Calculated properties

Crystal; Case; Functional; Mean Sb–host bond length ⟨d⟩ at a site in the outermost atomic layer [angstrom]; d_mean of the Sb–host bonds, Sb in the 2nd atomic layer [angstrom]; Mean host–Sb bond length, layer 4 [angstrom]; Average Sb–host bond length for Sb in the sixth atomic layer [angstrom]
clean InN (10-10); neutral Sb atom on N's site, in-plane supercell area 1.61 nm²; r2SCAN+rVV10; 2.79; 2.78; 2.63; 2.62